Calculated properties

HSE gives Nb2OTe4Cl10 (P-1) an assured HSE06 electron DOS effective mass of 1.62 m_e and a HSE06 minimum same-k energy spacing from the lowest conduction band to the next near the conduction band minimum (up to 5 eV) of 0.68 eV.
HSE gives monoclinic calcium gallate an assured HSE06 electron DOS effective mass of 0.38 m_e and a HSE06 minimum same-k energy spacing from the lowest conduction band to the next near the conduction band minimum (up to 5 eV) of 1.70 eV.